{"formula": "tetragonal ScMn2Al5", "sg": "I4/mmm, No. 139", "xc": "PET-OMat-S (machine-learned potential)", "energy of formation [eV/atom]": -0.36}